Computed values

Compound	Space group	System	Theory	Remark	Result	expt.
LuCu₄Al₈	#139	-	DFT-r2SCAN	-	formation energy -0.32 eV atom⁻¹	-
SrO₂	#71	-	DFT-r2SCAN	-	calculated E_g 2.66 eV	-
MgZr₂N₃	#62	-	DFT-r2SCAN	-	bulk elastic modulus 230 GPa	-
PbBiVO₅	#2	-	DFT-HSE06	-	formation energy -1.80 eV atom⁻¹	-
Y₂Sc₂Tl₂O	#139	-	DFT-r2SCAN	-	shear modulus μ 56 GPa; E 137 GPa	-
SnGeSe2	Pmc21	-	derived from AMSET without the carriers' screening of phonons (r²SCAN's bands fitted to HSE06's, with spin-orbit coupling), and from the phonons' Boltzmann equation (r²SCAN+rVV10)	-	figure of merit zT at 600 K and optimal hole doping, with κ_l scaled from its 300 K value 0.475	-
Ca2SnGeN4	I-42m	-	DFT-r2SCAN	-	formation energy -0.49 eV atom⁻¹	-
LiMg6Rh2	P42/mnm	-	anisotropic Eliashberg theory in r²SCAN	-	anisotropic Eliashberg Tc with the r2SCAN functional (incl. SOC correction, if any) 0.0 K	-
K2CuP	Cmcm	-	DFT-r2SCAN	-	r2SCAN-BTE κ_l ∥ a at 300 K 1.73 W/(m K); b-axis lattice thermal conductivity at 300 K from the Boltzmann transport equation with r2SCAN 1.53 W/(m K); c-axis phonon thermal conductivity κ_ph at T = 300 K (Boltzmann transport equation, r²SCAN meta-GGA) 2.01 W/(m K); phonon mean free path at 50% cumulative lattice thermal conductivity at 300 K (BTE, r2SCAN) 9.7 nm; isotopically pure average lattice thermal conductivity at 300 K (r2SCAN, BTE) 1.77 W/(m K); τ_4ph⁻¹/τ_tot⁻¹ for heat-carrying modes (r2SCAN-BTE, T = 300 K) 15.7 %	-
Ni₃₄Zr₃O₄₀	#139	-	r²SCAN+U	-	bulk elastic modulus 182 GPa	-
Cu₅O₂(PO₄)₂	#2	-	r²SCAN+U	-	largest atomic magnetic moment 0.70 μ_B; magnetization 0.00 T; energy gain of the FM state over the most stable alternative spin configuration -16 meV per magnetic atom	-
calcite-type MgCO₃	-	temperature: 300	Boltzmann equation in PET-MAD, on a structure that the potential relaxed and DFT didn't	-	direction-averaged lattice thermal conductivity at 300 K from the phonon BTE with a machine-learning interatomic potential 17.37 W/(m K); largest principal value of the lattice thermal conductivity tensor at 300 K (machine learning interatomic potential, phonon BTE) 18.02 W/(m K); lattice thermal conductivity along the least conductive direction at 300 K (BTE, machine-learned potential) 17.05 W/(m K); max-to-min anisotropy ratio of the phonon thermal conductivity at 300 K from BTE calculations with a machine-learned force field 1.06; average lattice thermal conductivity without isotope scattering at 300 K from the Boltzmann transport equation with a machine-learned interatomic potential 17.86 W/(m K); mode-averaged relative phonon linewidth ⟨Γ/ω⟩ (MLFF + BTE, 300 K) 1.00 %	thermal conductivity = 5.83 W/(m K) (magnesite)
La₄GeTe₃	#65	(201) surface plane	DFT-r2SCAN	-	specific surface energy 0.52 J/m²	-
Tl₂SeCl₄	#123	-	HSEsol	-	calculated smallest direct gap 2.76 eV; calculated band gap with SOC 2.66 eV; calculated density 4.87 g/cm^3; E_hull (compound itself excluded from the hull) 57 meV per atom	-
Ca2Ru2O7	Fd-3m	-	DFT-r2SCAN	-	calculated density 4.94 g/cm^3; E_hull (compound itself excluded from the hull) 9 meV per atom; energy of cohesion 5.31 eV atom⁻¹	-
CdSnGeAsP	P1	(22-1) surface	DFT-r2SCAN	-	specific surface energy 0.70 J/m²	-
Er₂Rh₃Si	#166	-	DFT-PBEsol	-	bulk elastic modulus 165 GPa	-
BeHgSn₂As₄	#121	temperature: 300	DFT-HSE06	k-mesh untested	κ_ph at 300 K along the most thermally conductive direction, from the BTE at the HSE06 level 8.05 W/(m K); directionally averaged lattice thermal conductivity κ_L of the isotopically pure crystal at 300 K from the HSE06 phonon BTE 7.38 W/(m K); 300 K lattice thermal conductivity (LTC) along a from the Peierls–Boltzmann equation using HSE06 8.05 W/(m K); κ_ph,b (300 K, HSE06 BTE) 8.05 W/(m K); BTE-predicted c-direction phonon thermal conductivity κ_ph at 300 K in HSE06 5.42 W/(m K)	-
Sn2P2S6	P21/c	-	perturbation theory (r²SCAN)	-	optical dielectric constant (AMSET input) 7.8	-
Mg₂Ag₆In	#136	-	DFT-r2SCAN	-	bulk elastic modulus 85 GPa	-
Cu2GeTeS2	Cc	(010) surface	r²SCAN+rVV10	-	specific surface energy 0.47 J/m²	-
SrAlSi	#187	-	DFT-r2SCAN	-	net magnetic moment μ 0.00 μB per atom	-
PbTeO₃	#76	(201) surface plane	DFT-r2SCAN	-	specific surface energy 0.33 J/m²	-
MgBeSn₂P₄	#82	(211) surface plane	r²SCAN+rVV10	-	specific surface energy 1.02 J/m²	-
Rb₂HfS₄	#61	-	HSE06, with r²SCAN's spin-orbit correction	-	calculated band gap energy E_g of the photodiode material 3.05 eV	-
RbCd₄As₃	#166	(0001) surface plane	DFT-r2SCAN	-	specific surface energy 0.39 J/m²	-
MgAs₂	#98	-	r²SCAN+rVV10	-	net magnetic moment μ 0.00 μB per atom	-
SrO3	Aea2	-	DFT-r2SCAN	-	bulk elastic modulus 65 GPa	-
Ag₂MgGeO₄	#82	-	DFT-HSE06	-	maximum phonon frequency ω_max at Γ (HSE06, no NAC) 780 cm⁻¹; maximum IR mode intensity calculated with HSE06 1151 km/mol per formula unit; ΣI_IR/V (all modes, HSE06) 35.01 km/mol per Å³; fraction of the total IR intensity in the strongest line (HSE06) 30 %	-
K3V3O8	P-3m1	-	DFT-r2SCAN	-	lowest optic-mode frequency ω_opt,min 63 cm⁻¹	-
CdZn₇O₈	#156	temperature: 300, mass of: Cd, mass: 40.1	Boltzmann equation in the hybrid HSE06, with Cd's mass set to 40.1	-	average κ_L at 300 K (HSE06 BTE, one element's mass modified) 27.27 W/(m K); largest eigenvalue of the κ_l tensor at 300 K (Peierls–Boltzmann equation, HSE06, mass of one species rescaled) 28.97 W/(m K); lowest directional κ_L at 300 K from the HSE06 phonon Boltzmann transport equation with one element's mass modified 26.42 W/(m K); HSE06 BTE anisotropy factor of κ_lat (max/min over directions) at T = 300 K with the mass of one atomic species changed 1.10; directionally averaged lattice thermal conductivity of the isotopically pure crystal at 300 K from the Boltzmann transport equation using HSE06, with an altered atomic mass for one element 29.12 W/(m K); average phonon linewidth-to-frequency ratio at 300 K from the HSE06 Boltzmann transport equation with the mass of one element altered 1.10 %	-
Ni₂AgSi₄	#166	-	DFT-r2SCAN	-	net magnetic moment μ 0.00 μB per atom	-